First-principles data

r2SCAN+rVV10 gives HfZr3Se6Te2 in P3m1 (at 4.5 GPa) a density of states within about 0.4 eV of the Fermi energy of 0.201 states/eV per atom.

MVS gives Ag2SiTe3 in Cm (+6.75% shear strain between [100] and [010]) a density of states within about 0.4 eV of the Fermi energy of 0.312 states/eV per atom.

MS-B86bl predicts that Y4CSeS in Imma has a density of states within about 0.4 eV of the Fermi energy of 0.502 states/eV per atom.

r²SCAN predicts that S3Se3Sn4Zn2 in #12 (at 3 GPa) has a density of states within about 0.4 eV of the Fermi energy of 0.114 states/eV per atom.

optB88-vdW predicts that C3Ge3HfTa5 in #156 has a density of states within about 0.4 eV of the Fermi energy of 0.575 states/eV per atom.

GGA-PBEsol gives AlC2Cr2Hf in #194 a density of states within about 0.4 eV of the Fermi energy of 0.676 states/eV per atom, a spin polarization near the Fermi level of 26.05 %, a Hill-averaged shear modulus GH of 116.5 GPa, a Young's modulus E in the Hill approximation of 285.1 GPa, a c11 of 321.2 GPa and a c12 of 75.51 GPa.

r²SCAN predicts that Au4GeSb2Sn in #74 (Imma order with 46% unlike pairs) has a density of states within about 0.4 eV of the Fermi energy of 0.400 states/eV per atom and a total-energy difference E − E(ordered P2/m) of 1.044 meV/atom.

r2SCAN+rVV10 gives Co4Ge3Si3Ti6 in #38 a density of states within about 0.4 eV of the Fermi energy of 0.752 states/eV per atom.